First-principles data

BeZn$_3$S$_3$Se (P3m1), (11-20) facet, d$_{slab}$ = 9.4 Å by PBEsol -> mean distance to the closest neighbouring atom 2.222 Å, slab thickness d between the centres of the outermost atoms 8.167 Å, smallest interatomic separation 2.038 Å
ordered NaBiS$_{1.5}$Te$_{0.5}$ (Cm), (010) facet, d$_{slab}$ = 8.3 Å by PET-MAD-S 1.6 (machine-learned potential) -> surface energy σ 0.36 J/m^2
BeZnS2 (P-4m2) by HSE06 -> calculated band gap 4.16 eV
Zr$_3$Si$_3$N$_8$ (R3), neutral nitrogen self-interstitial, 28-atom supercell by r2SCAN -> max. atomic spin moment m$_s$ 0.098 Bohr magnetons
HfWVC$_3$ (P3m1), (11-20) facet, d$_{slab}$ = 4.7 Å by PBE -> WF 4.06 eV
GaAl$_2$P$_3$ (Imm2), (010) facet, d$_{slab}$ = 11.6 Å by LDA -> valence band maximum below the vacuum level 5.63 eV
ordered Ba$_{0.5}$Sr$_{0.5}$Si$_2$ (C222$_1$), (110) facet, d$_{slab}$ = 13.3 Å by PBE -> valence band maximum below the vacuum level 3.01 eV
L10 CoPt (P4/mmm), (101) surface, 8.7 Å film by PBE -> N(E) within ~0.2 eV of E$_F$ 1.215 states/eV per atom, spin polarization near the Fermi level -67.85 %, max. atomic spin moment m$_s$ 1.951 Bohr magnetons
GaAl$_2$Sb$_3$ (Imm2), (010) facet, d$_{slab}$ = 19.8 Å by TPSS -> calculated min. direct gap 1.067 eV
rutile stannic oxide, tin-site iron, 1/8 substitution by PBE (remark: doubtful: the moment doesn't fit the electron count, so bands are partly filled on this k-mesh) -> net magnetic moment of the simulation cell (spin only) 2.667 Bohr magnetons, max. atomic spin moment m$_s$ 2.292 Bohr magnetons
ordered Sn$_{0.2}$Ge$_{0.8}$S$_{0.2}$Te$_{0.8}$ (Cm) by HSE06 -> calculated largest energy gap near the Fermi level 0.632 eV, calculated highest occupied to lowest unoccupied eigenvalue gap 0.632 eV
B$_2$NAs (P-4m2), arsenic-site sulfur, 1/8 substitution by LDA (remark: doubtful: it includes the strain energy of another functional's geometry) -> substitution energy E$_{sub}$ -0.45 eV